First-principles data

- triclinic C13H11CoNO6 (P-1): r2SCAN+rVV10 shifted to the HSE06 gap absorption threshold for vertical transitions at α = 1 μm⁻¹ 3.68 eV, calculated E_onset − E_g 0.11 eV, absorption threshold for vertical transitions at α = 10 μm⁻¹ 5.22 eV, 589 nm absorption coefficient due to k-conserving transitions 0.00 per μm, ideal solar cell efficiency η (thickness L = 0.5 μm, direct absorption) 0.6 %
- tetragonal Sn4RuMg (I4/mcm): r²SCAN formation enthalpy -0.17 eV per atom
- orthorhombic IrFeMnGe (Pmn21): r²SCAN Mn 3d partial density of states at the Fermi level per eV per Mn atom 0.37, Fe 3d partial density of states at the Fermi level per eV per Fe atom 0.74, Ir 5d partial density of states at the Fermi level per eV per Ir atom 0.45, Ge 4s partial density of states at the Fermi level per eV per Ge atom 0.023, Ge 4p partial density of states at the Fermi level per eV per Ge atom 0.24
- monoclinic NH4SbO2 (P21/c): r2SCAN+rVV10 electron effective mass along [010] 0.38 mₑ, effective mass of electrons along the crystallographic a axis 0.62 mₑ, m_e* (⊥ ab) 3.4 mₑ